Calculated properties

## rhombohedral InGaAsSb [#160], tin-for-indium substitution, substituted fraction x = 1/7
GGA-PBE results
remark: doubtful
substitutional energy: 0.32 eV

## cubic Pt$_{3}$Hg [#221], zinc-for-mercury substitution, substituted fraction x = 1/8
GGA-PBEsol results
substitutional energy: -1.33 eV

## beta-Si$_{3}$N$_{4}$, germanium-for-silicon substitution, substituted fraction x = 1/12
GGA-PBE results
substitutional energy: 2.57 eV

## TaMoS3Te [P3m1], Bi substituting for Ta, 1 in 4
r²SCAN+D3(BJ)-ATM results
substitutional energy: 4.68 eV

## hexagonal SbVS$_{4}$ [#187], molybdenum-for-vanadium substitution, substituted fraction x = 1/4
LDA results
remark: doubtful: it includes the strain energy of another functional's geometry
substitutional energy: 0.07 eV

## trigonal Y$_{2}$Ge$_{2}$Te$_{5}$ [#164], aluminum-for-germanium substitution, substituted fraction x = 1/8
rVV10 results
substitutional energy: 0.09 eV

## 4H-SiC [#186], phosphorus-for-silicon substitution (site 2 of 2), substituted fraction x = 1/16
PET-MAD-S 1.6 (machine-learned potential) results
substitutional energy: 0.84 eV

## trigonal Sn$_{2}$GeSi [#156], arsenic-for-silicon substitution (next to 4 Sn), substituted fraction x = 1/8
LDA results
substitutional energy: 0.10 eV

## ilmenite-type ZnGeO$_{3}$, gallium-for-germanium substitution, substituted fraction x = 1/8
GGA-PBE results
substitutional energy: 1.48 eV

## trigonal Pt$_{4}$NiSi$_{5}$ [#156], palladium-for-platinum substitution (site 2 of 4), substituted fraction x = 1/12
GGA-PBE results
substitutional energy: 0.45 eV

## CoNiSi4 [P4/mmm], Fe substituting for Ni, 1 in 4
AM05 results
remark: doubtful: it includes the strain energy of another functional's geometry
substitutional energy: 0.20 eV

## orthorhombic CdInAlO$_{4}$ [#74], gallium-for-cadmium substitution, substituted fraction x = 1/4
GGA-PBE results
substitutional energy: -0.21 eV

## C15 CaAl$_{2}$ [#227], gallium-for-aluminum substitution, substituted fraction x = 1/16
MACE-MPA-0 (machine-learned potential) results
substitutional energy: -0.23 eV

## trigonal TiPtSe$_{4}$ [#164], antimony-for-titanium substitution, substituted fraction x = 1/4
PET-MAD-S 1.6 (machine-learned potential) results
remark: doubtful: it includes the strain energy of another functional's geometry
substitutional energy: 3.33 eV

## In2AlSb3 [P3m1], Ga substituting for Al, 1 in 4
GGA-PBE results
substitutional energy: 0.03 eV

## trigonal Ti$_{2}$Si$_{3}$C$_{5}$ [#156], scandium-for-titanium substitution (site 1 of 2), substituted fraction x = 1/6
PET-OMat-S (machine-learned potential) results
substitutional energy: 1.16 eV